compound  space group  functional  shear modulus of elasticity [GPa]  E [GPa]
Cu₈Cd₃PdSn₄Te₈Se₈  #44  r2SCAN+rVV10  17  46
double perovskite Ba₂InSbO₆  -  r²SCAN  90  225
Sr3Ir  Cmcm  r2SCAN+rVV10  13  34
ordered Ba₁.₇₅Ca₀.₂₅Ti₅O₉  #1  r2SCAN+U  91  227
TaCo₂B₂  #139  r²SCAN  202  499
PdIn₂  #225  r²SCAN  27  73
FeTa2S6  P1  r2SCAN+U+rVV10  22  56
InAlN2  Pna21  r²SCAN  90  230